- Ni9Cu2Ga (P4/mmm): r²SCAN electron occupation of the 4p subshell per gallium atom 2.6, normalized first moment of the occupied Ga 4p projected density of states about E_F -4.39 eV
- Hf2CoGa (P21/m): r²SCAN electron occupation of the 5d subshell per hafnium atom 3.0, normalized first moment of the occupied Hf 5d projected density of states about E_F -2.16 eV, electron occupation of the 3d subshell per cobalt atom 7.8, normalized first moment of the occupied Co 3d projected density of states about E_F -2.11 eV, electron occupation of the 4s subshell per gallium atom 1.2, normalized first moment of the occupied Ga 4s projected density of states about E_F -6.91 eV
- BiPtO3 (P2_1/m): r²SCAN electron occupation of the 6s subshell per bismuth atom 1.8, centroid of the occupied Bi 6s PDOS (E_VBM = 0) -9.46 eV, electron occupation of the 6p subshell per bismuth atom 1.4, centroid of the occupied Bi 6p PDOS (E_VBM = 0) -4.74 eV, electron occupation of the 5d subshell per platinum atom 8.0, centroid of the occupied Pt 5d PDOS (E_VBM = 0) -3.43 eV
- LiSiH6I (P1): r²SCAN+rVV10 electron occupation of the 3p subshell per silicon atom 2.5, centroid of the occupied Si 3p PDOS (E_VBM = 0) -2.25 eV, electron occupation of the 1s subshell per hydrogen atom 1.1, centroid of the occupied H 1s PDOS (E_VBM = 0) -3.73 eV, electron occupation of the 5p subshell per iodine atom 5.7, centroid of the occupied I 5p PDOS (E_VBM = 0) -0.47 eV
- C14H8Cl2N4O2 (C2/m): r²SCAN+rVV10 electron occupation of the 2p subshell per nitrogen atom 3.7, centroid of the occupied N 2p PDOS (E_VBM = 0) -3.33 eV, electron occupation of the 3p subshell per chlorine atom 5.1, centroid of the occupied Cl 3p PDOS (E_VBM = 0) -2.65 eV
- potassium nonahydridorhenate(VII) (P-62m): r²SCAN electron occupation of the 3p subshell per potassium atom 6.0, centroid of the occupied K 3p PDOS (E_VBM = 0) -11.39 eV, electron occupation of the 5d subshell per rhenium atom 6.1, centroid of the occupied Re 5d PDOS (E_VBM = 0) -1.24 eV, electron occupation of the 1s subshell per hydrogen atom 1.2, centroid of the occupied H 1s PDOS (E_VBM = 0) -1.24 eV
- Cs4CuSb2Cl12 layered double perovskite: r²SCAN+U+rVV10 electron occupation of the 5p subshell per antimony atom 2.0, electron occupation of the 3p subshell per chlorine atom 5.5, centroid of the occupied Cl 3p PDOS (E_VBM = 0) -2.67 eV
- HfNi2Pt (P4/mmm): r²SCAN electron occupation of the 5d subshell per hafnium atom 3.1, normalized first moment of the occupied Hf 5d projected density of states about E_F -4.15 eV, electron occupation of the 3d subshell per nickel atom 8.9, normalized first moment of the occupied Ni 3d projected density of states about E_F -2.50 eV, electron occupation of the 5d subshell per platinum atom 8.9, normalized first moment of the occupied Pt 5d projected density of states about E_F -4.80 eV
- Mg2Ni2Al (C2/c): r²SCAN electron occupation of the 3d subshell per nickel atom 9.0, normalized first moment of the occupied Ni 3d projected density of states about E_F -1.85 eV, electron occupation of the 3p subshell per aluminum atom 3.0, normalized first moment of the occupied Al 3p projected density of states about E_F -3.28 eV
- KPtPaSe3 (Cmcm): r²SCAN+rVV10 electron occupation of the 3p subshell per potassium atom 6.0, centroid of the occupied K 3p PDOS (E_VBM = 0) -14.46 eV, electron occupation of the 5d subshell per platinum atom 8.9, centroid of the occupied Pt 5d PDOS (E_VBM = 0) -3.00 eV, electron occupation of the 6d subshell per protactinium atom 2.9, electron occupation of the 5f subshell per protactinium atom 1.7
- MgZr2Pd9 (P4/mmm): r²SCAN electron occupation of the 4d subshell per zirconium atom 2.8, normalized first moment of the occupied Zr 4d projected density of states about E_F -3.09 eV, electron occupation of the 4d subshell per palladium atom 9.3, normalized first moment of the occupied Pd 4d projected density of states about E_F -2.86 eV
- La3GeP (Pmmn): r²SCAN+rVV10 electron occupation of the 5d subshell per lanthanum atom 2.1, normalized first moment of the occupied La 5d projected density of states about E_F -1.98 eV, electron occupation of the 4f subshell per lanthanum atom 0.1, normalized first moment of the occupied La 4f projected density of states about E_F -1.66 eV, electron occupation of the 4s subshell per germanium atom 1.4, normalized first moment of the occupied Ge 4s projected density of states about E_F -7.73 eV
- Co4NiRh2Pt2 (C2/m): r²SCAN electron occupation of the 5d subshell per platinum atom 9.0, normalized first moment of the occupied Pt 5d projected density of states about E_F -3.82 eV
- Ca5Pt3 (I4/mcm): r²SCAN electron occupation of the 5d subshell per platinum atom 9.5, normalized first moment of the occupied Pt 5d projected density of states about E_F -2.93 eV
- BaZnSb2 (Pnma): r²SCAN+rVV10 electron occupation of the 5p subshell per barium atom 6.0, normalized first moment of the occupied Ba 5p projected density of states about E_F -13.65 eV, electron occupation of the 3d subshell per zinc atom 10, normalized first moment of the occupied Zn 3d projected density of states about E_F -7.66 eV, electron occupation of the 5s subshell per antimony atom 1.8, normalized first moment of the occupied Sb 5s projected density of states about E_F -9.06 eV
- Pd2SnSb (Pmma): r²SCAN electron occupation of the 5s subshell per antimony atom 1.7, normalized first moment of the occupied Sb 5s projected density of states about E_F -9.74 eV, electron occupation of the 5p subshell per antimony atom 3.2, normalized first moment of the occupied Sb 5p projected density of states about E_F -3.63 eV
- EuY3S6 (P21/m): r²SCAN electron occupation of the 5d subshell per europium atom 1.7, electron occupation of the 4f subshell per europium atom 6.6, normalized first moment of the occupied Eu 4f projected density of states about E_F -0.80 eV, electron occupation of the 4d subshell per yttrium atom 1.7, electron occupation of the 3p subshell per sulfur atom 4.7, normalized first moment of the occupied S 3p projected density of states about E_F -1.83 eV
- Al2(HPO3)3·4H2O (P2_1): r²SCAN electron occupation of the 2p subshell per oxygen atom 5.1, centroid of the occupied O 2p PDOS (E_VBM = 0) -3.00 eV
- Ag3ReBr6Cl2 (C2/m): r²SCAN+rVV10 electron occupation of the 3p subshell per chlorine atom 5.5, normalized first moment of the occupied Cl 3p projected density of states about E_F -3.16 eV
- CsHg2VCl8 (P-1): r²SCAN+rVV10 electron occupation of the 5p subshell per cesium atom 6.0, centroid of the occupied Cs 5p PDOS (E_VBM = 0) -7.15 eV, electron occupation of the 5d subshell per mercury atom 10, centroid of the occupied Hg 5d PDOS (E_VBM = 0) -6.25 eV, electron occupation of the 3d subshell per vanadium atom 3.4, centroid of the occupied V 3d PDOS (E_VBM = 0) -1.87 eV
- CuPtTaO6 (P42nm): r²SCAN+U electron occupation of the 3d subshell per copper atom 9.0, normalized first moment of the occupied Cu 3d projected density of states about E_F -4.50 eV, electron occupation of the 5d subshell per platinum atom 7.4, normalized first moment of the occupied Pt 5d projected density of states about E_F -4.25 eV, electron occupation of the 5d subshell per tantalum atom 2.3, normalized first moment of the occupied Ta 5d projected density of states about E_F -4.60 eV
- TlTaTeO6 (P312): r²SCAN electron occupation of the 5s subshell per tellurium atom 0.7, centroid of the occupied Te 5s PDOS (E_VBM = 0) -9.96 eV, electron occupation of the 5p subshell per tellurium atom 1.2, centroid of the occupied Te 5p PDOS (E_VBM = 0) -6.09 eV, electron occupation of the 2p subshell per oxygen atom 4.9, centroid of the occupied O 2p PDOS (E_VBM = 0) -3.12 eV
- LiPaCS (R-3m): r²SCAN electron occupation of the 6d subshell per protactinium atom 2.7, electron occupation of the 5f subshell per protactinium atom 1.6, centroid of the occupied Pa 5f PDOS (E_VBM = 0) -1.69 eV, electron occupation of the 2p subshell per carbon atom 2.8, centroid of the occupied C 2p PDOS (E_VBM = 0) -1.96 eV, electron occupation of the 3p subshell per sulfur atom 4.9
- TiNb2AuN (P4/mmm): r²SCAN electron occupation of the 2p subshell per nitrogen atom 4.1, normalized first moment of the occupied N 2p projected density of states about E_F -5.95 eV
- W5Mo (C2/m): r²SCAN electron occupation of the 5d subshell per tungsten atom 4.9, normalized first moment of the occupied W 5d projected density of states about E_F -3.23 eV, electron occupation of the 4d subshell per molybdenum atom 5.2, normalized first moment of the occupied Mo 4d projected density of states about E_F -3.14 eV
- Ta13Sn3 (Amm2): r²SCAN electron occupation of the 5d subshell per tantalum atom 4.0, normalized first moment of the occupied Ta 5d projected density of states about E_F -1.95 eV, electron occupation of the 5s subshell per tin atom 1.3, normalized first moment of the occupied Sn 5s projected density of states about E_F -8.48 eV, electron occupation of the 5p subshell per tin atom 2.9, normalized first moment of the occupied Sn 5p projected density of states about E_F -3.69 eV
- Re2Al (I4/mmm): r²SCAN electron occupation of the 5d subshell per rhenium atom 6.1, normalized first moment of the occupied Re 5d projected density of states about E_F -3.17 eV, electron occupation of the 3p subshell per aluminum atom 2.2, normalized first moment of the occupied Al 3p projected density of states about E_F -4.43 eV
- Ti3Ni2Pd2P4 (Pm): r²SCAN electron occupation of the 3d subshell per titanium atom 2.9, normalized first moment of the occupied Ti 3d projected density of states about E_F -2.55 eV, electron occupation of the 3d subshell per nickel atom 8.8, normalized first moment of the occupied Ni 3d projected density of states about E_F -2.79 eV, electron occupation of the 4d subshell per palladium atom 9.1, normalized first moment of the occupied Pd 4d projected density of states about E_F -4.21 eV
- ScMgCu2Ga2 (P-3m1): r²SCAN electron occupation of the 3d subshell per scandium atom 2.0, normalized first moment of the occupied Sc 3d projected density of states about E_F -2.00 eV, electron occupation of the 3d subshell per copper atom 9.7, normalized first moment of the occupied Cu 3d projected density of states about E_F -3.32 eV, electron occupation of the 4s subshell per gallium atom 1.4, normalized first moment of the occupied Ga 4s projected density of states about E_F -6.60 eV
- VCoPdPt (I-4m2): r²SCAN electron occupation of the 5d subshell per platinum atom 9.0, normalized first moment of the occupied Pt 5d projected density of states about E_F -3.87 eV
- CuCoV2O7 (P1): r²SCAN+U electron occupation of the 3d subshell per copper atom 9.2, centroid of the occupied Cu 3d PDOS (E_VBM = 0) -2.04 eV, electron occupation of the 3d subshell per cobalt atom 7.1, centroid of the occupied Co 3d PDOS (E_VBM = 0) -2.53 eV, electron occupation of the 3d subshell per vanadium atom 2.9, centroid of the occupied V 3d PDOS (E_VBM = 0) -4.20 eV
- Rb2OsBr4F2 (C2/m): r²SCAN+rVV10 electron occupation of the 2p subshell per fluorine atom 5.5, centroid of the occupied F 2p PDOS (E_VBM = 0) -5.34 eV